Ca2ZnN2 (I4/mmm) was studied in DFT-PBE, where its average electron effective mass equals 1.28 m0.
ClTl (No. 225) (in the unit cell of CsCl) was studied in PBE0, where its theoretical direct gap E_g,dir equals 4.431 eV. Experimentally, unstrained ClTl (CsCl structure, Pm-3m) has a smallest direct gap of 3.41 eV (4.2 K, X6+ to X6-).
O₄TiZr (No. 141) was studied in DFT-PBEsol, where its C33 equals 371.4 GPa, its C44 equals 31.46 GPa, its Poisson's ratio (Voigt–Reuss–Hill average) equals 0.374, its longitudinal sound velocity v_l (polycrystalline) equals 7.709 km/s, its polycrystalline transverse sound velocity equals 3.453 km/s and its elastic Debye temperature θ_D equals 503.8 K.
SeTeZn₂ (No. 115) (uniaxially strained by +3% along [001], zero transverse strain) was studied in r²SCAN+rVV10, where its theoretical direct gap E_g,dir equals 1.352 eV. In experiments on unstrained ZnSe0.5Te0.5 (alloy, F-43m), the band gap is 2.12 eV.